BaY2NiO5 (Immm), (100) slab, film thickness 3.7 Å | HISS (remark: not the ground state) | IP: 5.5 eV
NiCuF6 (R-3), (11-20) surface, 12.2 Å film | r²SCAN (remark: doubtful: the run may have ended in a false, metastable or unconverged electronic or spin state) | IP: 9.3 eV
Tl2CdGeS4 (I-42m), (001) slab, film thickness 13.0 Å | HSE06 | IP: 5.9 eV
Sn (P63/mmc), (0001) slab, H-terminated 15.1 Å slab | r²SCAN | IP: 4.6 eV
Cs2IrFCl5 (I4mm), (100) surface, 10.7 Å film | HSE06 | IP: 7.0 eV
Lu2S2Te (Immm), (010) surface, 7.8 Å film | r²SCAN | IP: 5.6 eV
ordered Cd0.2Hg0.4Zn0.4S (R3m), (11-20) slab, film thickness 6.0 Å | HSEsol+SOC | IP: 6.5 eV
Zn2SeTe (Cm), (010) surface, 10.4 Å film | HISS | IP: 6.2 eV
SrCu2Se2 (P-3m1), (11-20) slab, film thickness 8.2 Å | HISS | IP: 4.6 eV
HfWO4 (P4/nmm), (100) slab, film thickness 3.5 Å | r²SCAN (remark: doubtful: the cells may differ in a second way, such as a distortion that only some of them made, so their differences needn't come from the stated change) | IP: 3.9 eV
Cd2Hg3STe4 (Cm), (010) surface, 4.5 Å film | r²SCAN | IP: 5.5 eV
ordered Ga0.4Al0.6As (Cm), (010) slab, film thickness 4.0 Å | HSE03 | IP: 5.9 eV
Rb2LiAs (Cmcm), (010) surface, 8.2 Å film | HSE06 | IP: 1.3 eV
Mg2CdO3 (Cc), (010) surface, 10.1 Å film | HISS | IP: 6.8 eV
Sr2ZrO4 (Pbam), (010) slab, film thickness 10.2 Å | r2SCAN+rVV10 | IP: 4.6 eV
BaHfSe3 (Cmcm), (001) slab, film thickness 13.0 Å | HISS | IP: 5.3 eV
Ga2AlPAs2 (Imm2), (010) slab, film thickness 11.9 Å | HSE06 | IP: 5.6 eV
SbTeBr (P3m1), atomically thin sheet, layer count 2 | rVV10 (remark: doubtful) | IP: 6.5 eV
ordered Rb0.5K0.5Au (Amm2), (010) slab, film thickness 4.7 Å | PBEsol | IP: 1.8 eV
ordered In0.6Al0.4P0.8As0.2 (C2), (100) slab, film thickness 18.2 Å | PBEsol | IP: 4.6 eV
Ga4AlSb5 (I-4), (100) surface, 19.4 Å film | WC | IP: 4.7 eV
Ba2PbF6 (Immm), (001) surface, 6.4 Å film | SOGGA | IP: 5.1 eV
Bi2InS4I (C2/m), (010) slab, film thickness 9.8 Å | HISS+SOC | IP: 6.2 eV
wurtzite AlP (P63mc), (11-20) surface, 3.9 Å film | PBEsol | IP: 6.0 eV
AlB2PAs2 (Imm2), (100) slab, film thickness 3.5 Å | SCAN | IP: 5.8 eV
ordered In0.5Ga0.5P0.5Sb0.5 (Cm), (010) slab, film thickness 10.6 Å | MS-B86bl | IP: 4.8 eV
CdHg2S3 (Imm2), (100) slab, film thickness 12.4 Å | r2SCAN+rVV10 | IP: 5.9 eV
Li9BiSb2 (Immm), (001) surface, 20.8 Å film | r²SCAN | IP: 3.9 eV
Pb3SnSe4 (P4/mmm), (110) slab, film thickness 15.1 Å | r²SCAN | IP: 4.2 eV
ordered Hg0.4Zn0.6Se0.6Te0.4 (Cm), (010) slab, film thickness 4.2 Å | HSE06 | IP: 6.0 eV
ordered Hg0.6Zn0.4Te (Imm2), (100) slab, film thickness 4.5 Å | r2SCAN+D4 | IP: 5.4 eV
SnGe (P63/mmc), (10-10) surface, 11.2 Å film, hydrogen-capped | PBEsol | IP: 4.4 eV